Calculations on ScHf3Zn8 [P3m1] with r2SCAN yield an energy of formation of -0.3 eV per atom.
Calculations on monoclinic CoNb2O6 [C2/m] with r2SCAN+U yield an energy of formation of -2.6 eV per atom.
With r2SCAN+rVV10, we obtain for trigonal Tl2Bi2SnS6 [P-31m] an energy of formation of -0.5 eV per atom.
Calculations on rhombohedral Na3Li3MgI8 [R-3m] with r2SCAN+rVV10 yield an energy of formation of -1.4 eV per atom.
Calculations on monoclinic Mg8Ni2Rh [C2/m] with r2SCAN yield an energy of formation of -0.1 eV per atom.
Calculations on orthorhombic CoRuP [Pnma] with r2SCAN yield an energy of formation of -0.5 eV per atom.
Calculations on monoclinic ZrTiC [C2/m] with r2SCAN yield an energy of formation of -0.7 eV per atom.
Calculations on cubic Ra2AmNbO6 [Fm-3m] with r2SCAN yield an energy of formation of -3.1 eV per atom.
Calculations on rhombohedral Na2ReCl6 [R-3] with r2SCAN+rVV10 yield an energy of formation of -1.5 eV per atom.
With r2SCAN, we obtain for Sr8Rh3RuO16 [I-4] an energy of formation of -2.3 eV per atom.
With r2SCAN+rVV10, we obtain for HoInSe2 [R-3m] an energy of formation of -1.5 eV per atom.
With r2SCAN, we obtain for tetragonal Na5Pr4Si4O16F [I-4] an energy of formation of -3.1 eV per atom.
With r2SCAN+rVV10, we obtain for orthorhombic CsCeAuSe3 [Cmcm] an energy of formation of -1.4 eV per atom.
Calculations on triclinic Ag4Mo5O17 [P-1] with r2SCAN yield an energy of formation of -1.7 eV per atom.
Calculations on K3Zn2F9 [P-3m1] with r2SCAN yield an energy of formation of -2.4 eV per atom.
Calculations on YZnNpO6 [P-31c] with r2SCAN yield an energy of formation of -2.7 eV per atom.